Simulation summary

When CaPtGe2 (Cmcm) is calculated with DFT (r2SCAN), the energy of formation is -0.79 eV/atom.
We ran DFT (r2SCAN) on Ag3NbCl2F6 (C2/m) and found that its energy of formation is -2.10 eV/atom.